Calculated properties

Calculations on the etch step (*O)3SiBr + HF(g) → (*O)3SiF + HBr(g) (HF replacing Br) on single-silanol-terminated (101) surface of α-cristobalite SiO2 with a hydroxyl density of 4.9 nm⁻² (1.63 nm² surface cell) with rev-vdW-DF2//r2SCAN+rVV10 (remark: r2SCAN+rVV10 missed its lab check on barriers) yield an activation barrier (from the adsorbed state) of 1.57 eV.